Computed values

HfZrO₄ (Pc), F–N complex (F_O–N_O), polar orthorhombic phase, Hf and Zr in alternate (001) planes, charge +1, spin 1/2, on the O site with 1 Hf and 2 Zr at a mean 2.11 Å and the O site with 2 Hf and 1 Zr at a mean 2.11 Å, about C1 symmetry, nucleus: Zr with 6 O at 2.03 to 2.30 Å and 1 N at 2.22 Å, 2.22 Å from the atom with the most spin by r2SCAN on HSE06 geometries (remark: this charge is never the stable one; the isotropic part is numerically unsure by about 3 MHz; the isotropic part lacks core polarization; in a test radical the isotropic part was over 25% off the all-electron value) → isotropic ⁹¹Zr hyperfine coupling a 11.1 MHz
B on Si's site near the interface of SiO2 on Si0.75Ge0.25(001) strained to Si, 1.1 Å into the amorphous SiO2 from interface 1, at a site bonded to 4 O by TASK (remark: one site in one model; shallow levels aren't counted) → stable charge across the gap of Si0.75Ge0.25 -1 e
gas-phase dissociative ionization e⁻ + BCl2(hfac) → BCl(hfac)⁺ + Cl + 2 e⁻, hfac: hexafluoroacetylacetonato by r2SCAN-D4//ωB97X-D3(BJ) (remark: not checked against measurements) → thermochemical threshold energy at 0 K 10.55 eV
α-Al₂O₃, interstitial Ta diffusion, path: the lowest for long-range travel along one line, charge +2 by r2SCAN (remark: a rival form or path lies close; the supercell may bias an open shell's anisotropy; not checked against measurements) → slope of the migration barrier with tensile biaxial strain in the (001) plane -13 meV/%, slope of the migration barrier with tensile strain under uniaxial stress along [100] (minimum over orientations) -35 meV/%, slope of the migration barrier with tensile strain under uniaxial stress along [100] (maximum over orientations) 15 meV/%
Ni2Al3 (P-3m1), Sn on Al's site, the lowest of the inequivalent sites, rich limits set by the pure elements or spontaneous vacancies, ignoring other compounds by PBEsol on r2SCAN geometries (remark: not checked against measurements) → solution energy (Ni-rich, Sn from bulk Sn) -0.42 eV, solution energy (Al-rich, Sn from bulk Sn) 0.61 eV
3C-SiC (F-43m), Mg on Si's site, 3C polytype, charge +1, spin 3/2, about Td symmetry by HSE06 → net spin on all the C atoms 2.77 electrons, net spin on all the Mg atoms 0.16 electrons, net spin on all the Si atoms 0.07 electrons
amorphous In₂O₃, In atom (bonded to 5 O; to 6 O without the defect; 2.99 Å from the defect) at interstitial H (charge -1; as a hydroxyl; nearest metals In at 2.5 Å, In at 2.6 Å, In at 2.6 Å, In at 2.7 Å and In at 3.0 Å) by LAK on r2SCAN geometries (remark: such values missed their lab check, which had only other elements; a learned potential made the glass; it may ionize in a larger cell; metals trap two of the electrons, and in HSE06 such forms are almost never as stable as charge +1; includes a lasting rearrangement of the glass; the sign means little, as η is near 1) → quadrupole coupling C_Q of ¹¹⁵In 191 MHz
rearranged form of amorphous Si3N4 with NH2 and NH, one impact of a neutral 25 eV Cl atom, incident along the normal, on a line that passes 1.12 Å from N 4.2 Å below the top and 0.41 Å from Si 5.2 Å below the top, slab at 0 K, at the moment of the greatest force on the projectile by r2SCAN molecular dynamics (remark: one trajectory, not a mean; a learned potential made the glass) → force on the projectile 27.8 eV/Å, distance from the projectile to the nearest Si atom 1.63 Å, depth of the projectile (below the host's highest atom, negative above it) 3.85 Å, kinetic energy of the projectile 8.11 eV
amorphous Si₂N₂O with one added Ir atom, in the 0 charge state, mean over the most stable site of each cell by r2SCAN+rVV10 on r2SCAN geometries (remark: not checked against measurements; a learned potential made the glass; the guest binds to a flaw of the glass in some cells) → solution energy (against bulk Ir) 2.34 eV, solution energy (against a free Ir atom) -5.24 eV
hexagonal MoC (P6̄m2), vacancy-mediated Fe diffusion, occupying the C lattice site, associated with a missing C atom by RPBE on r2SCAN geometries (remark: the same calculation in r2SCAN missed its lab check; a lower path may be missing) → activation energy of diffusion at a fixed vacancy concentration 2.11 eV
surface step CH₃CH* + O* → CH₃C* + OH* on the (111) face of platinum by RPBE//rev-vdW-DF2 (remark: not checked against measurements) → reaction energy (each species adsorbed separately) -0.88 eV
the reaction CH3CH2OH* + F* → CH3CH2O* + HF* on Ru(0001) precovered with 11.8 F per nm², 1.02 nm² cell by r2SCAN+rVV10//rev-vdW-DF2 (remark: not checked against measurements; an adsorbed state may be short-lived) → reaction energy (each species adsorbed separately) -0.44 eV
hydroxylated (1̄11)-oriented monoclinic HfO₂ surface with 2.3 × 10¹⁴ terminal and 2.3 × 10¹⁴ bridging OH per cm², band of the antisymmetric Si-C stretch of CH3 bonded to Si (mixed with the rock of CH3 bonded to Si; 2 modes per cell) at the reacting site after the step O-H* + SiMe3(NMe2) → O-SiMe3* + HNMe2, simulation cell of 1.3 nm² by r2SCAN+rVV10 (remark: such values missed their lab check in r2SCAN+rVV10; the product may have lower forms) → harmonic wavenumber (intensity-weighted mean) 684 cm-1, harmonic wavenumber with D in place of H 563 cm-1
Au_Si + H near the HfO₂/SiO₂/Si₀.₇₅Ge₀.₂₅(001) interface, Si₀.₇₅Ge₀.₂₅ pseudomorphically strained to Si, interface 1 (upper (001) face of Si₀.₇₅Ge₀.₂₅ under SiO₂), 3.0 Å into Si₀.₇₅Ge₀.₂₅ by r2SCAN (remark: one site in one model; shallow levels aren't counted) → stable charge with the Fermi level at the VBM of Si0.75Ge0.25 0.00 e, stable charge with the Fermi level at the CBM of Si0.75Ge0.25 -1 e
HfCpCl adsorbed on Hf/N-terminated HfN(100) by RPBE//rev-vdW-DF2 (remark: the same calculation in rev-vdW-DF2 missed its lab check) → formation energy (against Hf(s), CH4(g), HCl(g) and H2(g)) 3.84 eV
germanium monovacancy near the interface of GeO₂ with the (001) face of germanium, 2.1 Å deep on the Ge side of interface 1, 4 Ge bonds at the site by HSE06 (remark: one site in one model; the defect moves or rebonds away from this site; includes a wider rearrangement of the stack; its rebonding leaves an atom further out short of a bond; not converged with the cell's size; this method missed its lab check) → effective correlation energy U (charge -3) -0.95 eV
elementary step Ir(CH₂CHCH₂)(CO)₃* → Ir(CH₂CHCH₂)(CO)₂* + CO* over Ir(211) in the presence of 7.7 preadsorbed NH species per nm², A = 1.82 nm² by harmonic transition-state theory on rev-vdW-DF2 (remark: this method missed its lab check on clean surfaces' barriers; an adsorbed state may be short-lived; it may split as it lands; may be too fast, as any rise to the separated fragments isn't counted) → log10 of the forward rate constant in s⁻¹ (200 °C) 12.6, log10 of the forward rate constant in s⁻¹ (300 °C) 12.7, log10 of the forward rate constant in s⁻¹ (400 °C) 12.7
hexagonal GaN, Cd–Zn complex (Cd_Ga–Zn_Ga), spin-1 center in the 0 charge state, symmetry close to C1 by DD-PBE0 on HSE06 geometries → net spin on all the Cd atoms 0.07 electrons, net spin on all the Ga atoms -0.04 electrons, net spin on all the N atoms 1.94 electrons, net spin on all the Zn atoms 0.04 electrons
amorphous AlOF, ligand transfer F* + SiCl3(CH3) → Cl* + SiFCl2(CH3), which hands Cl to a top Al atom (originally bonded to 4 F and 2 O), cell area 1.39 nm² by r2SCAN+rVV10 (remark: one site of one small amorphous model; the starting site has a lower form) → Cl-Al distance at the transition state (a bond that the reaction forms) 3.52 Å, Si-F distance at the transition state (a bond that the reaction forms) 2.06 Å, Si-Cl distance at the transition state (a bond that the reaction breaks) 2.19 Å, F-Al distance at the transition state (a bond that the reaction breaks) 3.42 Å, lower bound on the transition state's imaginary frequency 87 cm-1
a-InGaZnO (In:Ga:Zn = 1:2:1), O atom (bonded to 3 Ga; 2.94 Å from the defect) at an O vacancy with one H 2.4 Å away (charge -1; as H on metal; the missing O was bonded to 3 Ga; the metals nearest to the vacant site are Ga at 1.4 Å, Zn at 2.0 Å, Ga at 2.3 Å, Zn at 3.0 Å and Ga at 3.2 Å) by LAK on r2SCAN geometries (remark: such values missed their lab check; a learned potential made the glass; metals trap two of the electrons, and in HSE06 such forms are almost never as stable as charge +1) → quadrupole coupling C_Q of ¹⁷O 5.12 MHz
an extra Co atom in amorphous HfAl2O5, mean over cells' lowest sites by DD-PBE0 on r2SCAN geometries (remark: not checked against measurements; a learned potential made the glass) → transition level above valence band (+3/+2) 1.85 eV, transition level above valence band (+2/+1) 4.73 eV, transition level above valence band (+1/0) 5.55 eV, transition level above valence band (0/-1) 5.63 eV
V_O with 2 added H near the a-ZrO₂/a-SiO₂ interface, 0.3 Å deep in a-ZrO₂, measured from interface 1 by TASK (remark: one site in one model; a metastable level in HSE06; the same calculation in HSE06 missed its lab check) → transition level above valence band of amorphous ZrO2 (+1/0) 1.46 eV
Mo(C₆H₆)(CO)₃* on NH-precovered Mo(110), 9.1 NH nm⁻², A = 1.75 nm² by r2SCAN+rVV10//rev-vdW-DF2 (remark: the same calculation in rev-vdW-DF2 missed its lab check on clean surfaces; the layer rearranges into a lower form than its reference) → adsorption energy (negative if bound) -4.30 eV
amorphous indium-zinc oxide (2:1 In:Zn), Zn atom (bonded to 5 O at 1.92 to 2.34 Å), undefected host, quenched structure no. 4 by LAK on r2SCAN geometries (remark: such values missed their lab check; a learned potential made the glass) → quadrupole coupling C_Q of ⁶⁷Zn -18.9 MHz